DFT results

Task: estimate the PET-MAD-S 1.6 (machine-learned potential) result for Br_At in tetragonal Fr₂LiYAt₆ [I4/mmm, No. 139] (1 in every 18 substituted) (remark: doubtful).
Answer: substitutional energy -0.96 eV

Task: estimate the DFT-r2SCAN result for the (11-20) surface of TbAl2Ge2 [P-3m1] (4.2 Å film).
Answer: electronic DOS in a window of about ±0.2 eV centered on the Fermi energy 0.708 states/eV per atom, spin polarization P close to the Fermi level -46.96 % and maximum spin magnetic moment on a single atom 5.912 μB

Task: estimate the rev-vdW-DF2 result for Sb substituting for Si in Sc5Si2Bi [Fmmm] (1 in 8) (remark: doubtful: it includes the strain energy of another functional's geometry).
Answer: substitutional energy 0.03 eV

Task: estimate the optB88-vdW result for a tetragonal ScTi₂PtN(100) slab [I4/mcm, No. 140] (film thickness 8.5 Å).
Answer: work function φ 3.11 eV

Q: What does r2SCAN+D3(BJ) give for Ga6Te2Se3S [Cm]?
A: The average electron effective mass is 0.26 m_e.

Q: What does DD-r2SCANH give for monoclinic Ba₂P₇Br [P2₁/m, No. 11]?
A: The calculated maximum gap around the Fermi energy is 2.685 eV and the calculated HOMO-LUMO gap is 2.685 eV.

Task: estimate the DFT-HSE06 result for Sb_Bi (site 1 of 2) in a sheet of SnGeBi₄Te₈ (doped with 12.5% antimony).
Answer: electron affinity χ 4.18 eV

Task: estimate the DFT-PBEsol result for a trigonal KCaSbI₆(112̄0) slab [P312, No. 149] (film thickness 11.8 Å).
Answer: specific surface energy 0.18 J/m^2

Task: estimate the DFT-PBEsol result for monoclinic ScGaIn₂N₄ [Pm, No. 6].
Answer: formation energy from the elements -0.54 eV atom⁻¹

Task: estimate the DFT-r2SCAN result for Ta_Cr[0] in tetragonal TaMo₂CrN₂ [P4mm, No. 99] (periodic cell with 24 atoms).
Answer: mean outward relaxation of the nearest neighbours around the defect 0.024 Å and maximum host-atom displacement 0.030 Å

Q: What does DFT-r2SCAN give for monoclinic Si₁₀C₉Br [Cm, No. 8] (near configuration)?
A: The d_min(Br–Br) is 3.316 Å.

Q: What does DFT-r2SCAN give for MnCo4Al5 [P4/mmm] (remark: doubtful)?
A: The elastic stiffness coefficient c13 is 110.5 GPa, the elastic stiffness coefficient c33 is 244.8 GPa, the elastic stiffness coefficient c44 is 151.1 GPa, the maximum spin magnetic moment on a single atom is 2.811 μB, the Poisson's ratio νH in the Hill approximation is 0.218 and the polycrystalline P-wave velocity is 6.974 km/s.